bare Cu(111), reaction HfCp(NMe2)3 → C11H22HfN3* + H* (by C-H scission; HfCp(NMe2)3 = (cyclopentadienyl)tris(dimethylamido)hafnium) at a full inhibitor layer of acetic acid (bound by AcOH → C2H3O2* + ½ H2; 6.7 per nm²), less one molecule per cell,, 1.48 nm² cell, gas at 10 Pa | transition-state theory on r2SCAN+rVV10 (remark: not checked against measurements; an unconfirmed saddle; with estimated vibrations) | k_B T² d ln k/dT for the reaction from the adsorbed state at 250 °C: 1.04 eV | log10 of the prefactor of the reaction from the adsorbed state in s⁻¹ at 250 °C: 12.7 | lg(k/s⁻¹) for the reaction starting from the adsorbed state, 250 °C: 2.7 | log10 of the fraction of impinging molecules that react at 250 °C: -10.2
Ta in Im-3m, Si migration by the vacancy mechanism, path: the lowest for long-range travel, on Ta's site, paired with a vacancy of Ta | GGA-PBEsol (remark: a rival form or path lies close; this method missed its lab check) | activation volume for migration (positive when the barrier increases with pressure): 0.5 Å3 | biaxial strain sensitivity of the activation energy for migration, (110) plane, tension positive, signed minimum over orientations: -51 meV/% | rate of change of the diffusion barrier with equibiaxial tensile strain in the (110) plane, highest value over orientations: 47 meV/% | minimum strain derivative of the migration barrier over orientations, uniaxial stress along [100] (tensile strain positive): -5 meV/% | largest (most positive) strain coefficient of the migration energy among orientations, under uniaxial tension along [100]: 4 meV/%
the reaction N2H4* → NH2NH* + H* on Mo(110) precovered with 3.6 Br per nm², 1.12 nm² cell | rev-vdW-DF2 (remark: not checked against measurements) | reaction energy at infinite separation of the adsorbed species: -1.01 eV
initially clean RuAl(110) after adsorption of 1.0 Cl atoms per nm², removal of one surface atom as Ru(g), 1.00 nm² surface cell | RPBE//r2SCAN+rVV10 (remark: not checked against measurements; an upper bound; r2SCAN+rVV10's magnetism here may be an artefact) | E_rem, lowest value among the sites found, any ligands sourced from the surface: 6.40 eV
polar orthorhombic (Pca21) ZrO2 with S on 3.12% of the anion sites, 0 GPa, relaxed Zr32O62S2 supercell, single domain, 1-axis on the long axis, 3-axis on the polarization vector as defined from cubic fluorite | r²SCAN (remark: not checked against measurements) | elastic modulus C44: 73 GPa | elastic modulus C55: 84 GPa | elastic modulus C66: 118 GPa
low-cristobalite SiO2 (101) facet terminated by single silanols at 4.9/nm², Mo atom (in Cl3H2MoO2; bonded to 2 O and 3 Cl, and to O of the surface) of the adsorbed product of the step O-MoOCl3* + H2O → O-MoCl3(OH)2* (earlier: MoOCl4 binds at O-H and loses Cl as HCl), adsorbed at a surface density of 0.61 × 10¹⁴ per cm² | r2SCAN on r2SCAN+rVV10 geometries (remark: the product may have lower forms; less sure, as electrons probably drifted into a level that the hole pulls down) | Bader charge on core-ionised Mo, counting the hole's positive charge: 2.23 e | extra electrons in the adsorbate's Bader volumes with the core hole relative to the ground state (overestimate of charge transfer): 0.43
NiSi in No. 62, Pd_{i} diffusion, short axis b, intermediate axis a, long axis c | r²SCAN | QTAIM (Bader) net atomic charge of Pd at the saddle point: -0.85 e | magnetic moment of Pd at the transition state: 0.0 μB | V_rel (saddle point): 20.6 Å3 | minimum Pd-Si distance at the transition state: 2.21 angstrom | minimum Pd-Ni distance at the transition state: 2.38 angstrom
Pb2ZrTiO6 in No. 160, substitutional Si on the O site, 9b site bonded to 1 Ti and 1 Zr with bonds averaging 2.05 Å, at the point in the growth window where the defect forms most readily, element-referenced μ(Si) = -4.39 eV and μ(O) = -2.49 eV | r2SCAN with HSE06 band edges (remark: not checked against measurements) | E_f(q = -2, E_F = E_VBM): 15.56 eV